ThCoGa4 (space group Cmcm), uniaxial [001] strain of -4.5%
functional: r2SCAN
largest Ga–ligand distance in the first coordination shell: 3.192 Å
average transverse strain: 1.515 %

ordered Ga1.5Al0.5O3 (space group Cm), uniaxial [001] strain of +0.75%
functional: PBE
largest Ga–ligand distance in the first coordination shell: 2.128 Å
average transverse strain: -0.227 %